Calculations on γ-polytype InSe (R3m) where Cl occupies 2% of the Se sites, dopant density 3.4 × 10²⁰ cm⁻³ (bulk layered crystal, neutral dopants (q = 0) in a periodic array, site coordinated by 3 In in the higher-z half of its layer, cell vectors fixed at the undoped r2SCAN+rVV10 lattice, no spin-orbit interaction) with r2SCAN on r2SCAN+rVV10 geometries (remark: the same calculation in HSE06 missed its lab check) yield a calculated doping-induced change in the separation of the host-like conduction and valence band edges of -0.021 eV.
With r2SCAN meta-GGA, we obtain for vanadium-doped R3m InGaZnO4 with a dopant concentration of 1.4×10²¹ cm⁻³ (11.1% of the zinc sites) (crystalline, Ga and Zn in distinct layers, ordered neutral dopants, lattice constants fixed at pristine r2SCAN values, SOC neglected) (remark: the same calculation in HSE06 missed its lab check) a calculated doping-induced change in the separation of the host-like conduction and valence band edges of 0.187 eV.
With r2SCAN meta-GGA, we obtain for AlSb (F-43m) with O on 1.56% of the Sb sites (2.7×10²⁰ cm⁻³) (periodic array of neutral dopants, at the undoped r2SCAN+rVV10 lattice, site symmetry 3m, no spin-orbit coupling) (remark: not checked against measurements; other states lie between the host-like edges) a calculated doping-induced change in the separation of the host-like conduction and valence band edges of 0.018 eV.
Calculations on Si_Mg-doped MgZnO2 (Pmc21) at 6.25% site fraction, 1.3×10²¹ Si/cm³ (chemically ordered alloy, periodic neutral impurities, r2SCAN lattice of the undoped host, spin-orbit coupling neglected) with TASK on r2SCAN geometries (remark: the same calculation in HSE06 missed its lab check) yield a calculated doping-induced change in the separation of the host-like conduction and valence band edges of -0.255 eV.